Within rVV10, UNI in P4/nmm, #129 is found to have a maximum spin magnetic moment on a single atom of 1.594 μB.

Ca2LaFeO6 in R-3, #148 was studied in DFT (PBEsol) (remark: not the ground state), where its maximum spin magnetic moment on a single atom equals 2.312 μB.

Bi substituting for Sn in Sr4HgSn2 in R-3m (1 in 8) was studied in PBEsol+D3(BJ), where its maximum spin magnetic moment on a single atom equals 0.015 μB.

ZrMoO4 in I41/amd, #141 was studied in DFT (PBEsol), where its maximum spin magnetic moment on a single atom equals 1.377 μB.